AM05 gives SnIn₃Ag₂ in #12 (remark: doubtful: it includes the strain energy of another functional's geometry) a formation energy of 0.05 eV per atom. r2SCAN+rVV10 gives Ag₃NiPt₂ in #12 a formation energy of 0.04 eV per atom. GGA-PBEsol predicts that Rb₂SI₄ in #139 has a formation energy of -0.98 eV per atom. PET-OMat-S (machine-learned potential) gives GaInSe₂ in #227 a formation energy of -0.41 eV per atom. r2SCAN+rVV10 predicts that Ni₂V₃ in #15 has a formation energy of -0.04 eV per atom. r²SCAN gives Mg2WN3 in C2/c a formation energy of -0.94 eV per atom. r²SCAN predicts that Ca4ZnTe4S in Immm has a formation energy of -1.61 eV per atom. GGA-PBEsol predicts that Ga3Al2N2P3 in Cm has a formation energy of -0.50 eV per atom. OFR2 gives InAl2NAs2 in P3m1 (remark: doubtful: it includes the strain energy of another functional's geometry) a formation energy of -0.28 eV per atom. GGA-PBEsol gives ZrHfLi₄Na₄O₈ in #2 a formation energy of -2.40 eV per atom. TPSS gives CaCd in Pnma (remark: doubtful: it includes the strain energy of another functional's geometry) a formation energy of -0.28 eV per atom. r2SCAN+rVV10 gives In₂Ni₂Mg₃ in #166 a formation energy of -0.17 eV per atom. LDA gives K2LiAgPbO4 in Cm (remark: doubtful: it includes the strain energy of another functional's geometry) a formation energy of -1.40 eV per atom. r²SCAN predicts that Ga₅Cu₂Ag in #8 has a formation energy of 0.05 eV per atom. GGA-PBEsol predicts that SnMgLi₂S₄ in #7 has a formation energy of -1.07 eV per atom. OFR2 gives Sc₂MgSiO₆ in #148 a formation energy of -3.14 eV per atom.